With GAM, we obtain for BiLu2SbO6 (R3) (remark: doubtful: it includes the strain energy of another functional's geometry) an energy of mixing from LuBiO3 and LuSbO3 in the R3c structure of 7.910 meV/atom.